Simulation summary

We ran HSE06+D3 on ScGaS3 in Cmc2_1 and found that its theoretical minimum direct band gap is 2.55 eV, its ρ_calc is 3.49 g/cm3 and its formation energy ΔEcp relative to the most competing phases is 112 meV atom⁻¹.
When Ca3SnH2 in Cmcm is calculated with HSE06, the theoretical minimum direct band gap is 0.55 eV.
We ran HSE06 on AgPN2 in I-42d and found that its theoretical minimum direct band gap is 4.17 eV, its theoretical band-gap energy (incl. SOC) is 3.31 eV, its ρ_calc is 6.30 g/cm3 and its formation energy ΔEcp relative to the most competing phases is 144 meV atom⁻¹.
We ran r2SCAN on lanthanum magnesium titanate in P2_1/c and found that its theoretical minimum direct band gap is 3.68 eV.
When ZrSnO4 in P2/c is calculated with HSE06, the theoretical minimum direct band gap is 5.46 eV.
Measurements on SiS2 (orthorhombic, Ibam) find a density of 2.04 g/cm³. We ran B3LYP on tetragonal SiS2 in I-42d and found that its theoretical minimum direct band gap is 4.82 eV, its ρ_calc is 2.13 g/cm3 and its formation energy ΔEcp relative to the most competing phases is 72 meV atom⁻¹.
We ran HSE06 on Sb2SeCl in R-3m and found that its theoretical minimum direct band gap is 0.21 eV.
When zinc chromate(VI) in Cmcm is calculated with HSE06+D3, the theoretical minimum direct band gap is 3.54 eV, the ρ_calc is 4.27 g/cm3 and the formation energy ΔEcp relative to the most competing phases is 82 meV atom⁻¹.